Computed values

Compound & System & Method & Remark & Infrared intensity (per cell, field normal to the surface) [km/mol] \\
\hline
α-cristobalite SiO$_{2}$(101) surface with 4.9 single silanol groups per nm² & band of the O-H stretch of OH bonded to Hf and Si (one mode per cell) at the reacting site after the step O-HfCl2(OH)* + H2O → O-HfCl(OH)2* + HCl (earlier: HfCl4 binds at O-H and loses Cl as HCl, then H2O replaces the grafted group's Cl with OH, releasing HCl), 1.6 nm² supercell & rev-vdW-DF2 & not checked against measurements; the product may have lower forms & 8.2 \\